r2SCANh run on V2CaO5 in Pmmn finished: largest site-resolved magnetic moment = 0.71 μB, magnetization = 0.00 T, min(E_non-FM) − EFM = -15 meV per magnetic atom
DFT (r2SCAN) run on elpasolite GaNaRb2F6 finished: shear modulus = 29 GPa, Young's modulus E = 73 GPa